Simulation summary

r2SCAN run on Ge37Sb5Se30Te28 glass (remark: a learned potential made the glass) finished: DC dielectric constant = 20.2